PET-MAD-S 1.6 (machine-learned potential) predicts that a (010) slab of HfZrO4 (P2_1/m, monoclinic) (5.4 Å thick film) (remark: doubtful: the cell's symmetry or starting geometry may have kept it from a lower structure) has a surface energy of 1.93 J/m².
LDA predicts that a (010) slab of AuCu3Sn4 (C2/m, monoclinic) (4.3 Å thick film) has a calculated band gap of 0.00 eV.
HSE06@PBE gives a nanosheet of SnO (Pmn2_1, orthorhombic) (2-layer stack) an ionization potential of 5.82 eV. Experimentally, SnO (P4/nmm) has an ionisation energy of 4.65 eV (film, p-type, measured in air, photoelectron spectroscopy in air).
PBEsol gives CoAl5 (P2/m, monoclinic) a lowest optical phonon at the zone centre (negative if imaginary) of 109.3 cm⁻¹.
revPBE predicts that the (001) surface of Co (Fm-3m) (3.5 Å film) has a density of states within about 0.2 eV of the Fermi level of 1.146 states/eV per atom, a spin polarisation near the Fermi level of -73.00 % and a largest spin moment on one atom of 1.806 μB.
PBEsol predicts that the (110) surface of B2 CoFe (Pm-3m) (9.9 Å film) has a density of states within about 0.2 eV of the Fermi level of 0.636 states/eV per atom, a spin polarisation near the Fermi level of -52.08 % and a largest spin moment on one atom of 2.833 μB.
PBEsol gives a neutral Ge monovacancy (site 1 of 5) in Ge5Si7 (P3m1, trigonal) (36-atom simulation cell) (remark: doubtful: the moment doesn't fit the electron count, so bands are partly filled on this k-mesh) a calculated gap between filled and empty levels of 0.000 eV.
PBEsol gives a neutral Cl vacancy (7-fold site) in CsKCl2 (P21/m) (32-atom cell) a net spin moment of the cell of 0.967 μB and a largest spin moment on one atom of 0.017 μB.
HSE06@PBE gives a (110) slab of SnSiGe2 (I-42d, tetragonal) (H-passivated thin film, t = 6.3 Å) an electron affinity of 3.03 eV.
PBE+D3(BJ) gives PtSeTe (P3m1, trigonal) a density of states within about 0.4 eV of the Fermi level of 0.328 states/eV per atom.
PBEsol gives LiNbO3-type MgTiO3 (R3c) an elastic constant C33 of 266.6 GPa, an elastic constant C44 of 74.50 GPa, a highest zone-centre vibration of the computed cell of 780.4 cm⁻¹, a Poisson's ratio (Hill average) of 0.289, a longitudinal speed of sound in a polycrystal of 8.533 km/s and a transverse speed of sound in a polycrystal of 4.648 km/s. When MgTiO3 (ilmenite structure, R-3) is measured, the longitudinal speed of sound is 8.38 km/s (polycrystal) and the transverse speed of sound is 4.49 km/s (polycrystal).
PBE gives the (110) surface of FeAl (Pm-3m) (6.0 Å film) a density of states within about 0.2 eV of the Fermi level of 1.232 states/eV per atom, a spin polarisation near the Fermi level of -69.08 % and a largest spin moment on one atom of 1.825 μB.
PBEsol predicts that the (11-20) surface of ScZnInO4 (R3m) (3.4 Å film) has an ionization potential of 5.91 eV.
PBE+D3(BJ) gives a sheet of TiMoS4 (Cm) (1 layer) a formation energy of -0.98 eV per atom.
MACE-MPA-0 (machine-learned potential) predicts that CdHg4S5 (I-4m2, tetragonal) has an elastic constant C44 of 23.85 GPa, a Poisson's ratio (Hill average) of 0.361, a longitudinal speed of sound in a polycrystal of 3.227 km/s, a transverse speed of sound in a polycrystal of 1.504 km/s and an elastic Debye temperature of 168.2 K.
r²SCAN predicts that 3C-SiC (remark: doubtful: it includes the strain energy of another functional's geometry) has a formation energy of -0.32 eV per atom. Experiment gives SiC (F-43m) a formation enthalpy of -65.3 kJ/mol (cubic, beta, 298.15 K).